Simulation summary

crystal	space group	functional	ρ [g cm⁻³]	cohesive energy [eV/atom]	N(E_F) [per eV per atom]
orthorhombic AuTlS2	#47	r2SCAN+rVV10	7.89	3.29	0.094